Compound & Space group & System & Functional & Median phonon MFP for thermal transport [nm] & Median phonon group velocity (heat-carrying modes) [km s⁻¹] & Median lifetime of heat-carrying phonons [ps] \\
\hline
Sr2AlVO5 & Ima2 & at 600 K & r²SCAN+U & 16 & 3.3 & 4.3 \\
orthorhombic Ca$_2$CdP$_2$ & Cmc2$_1$ & at T = 300 K & r²SCAN & 43 & 2.7 & 15 \\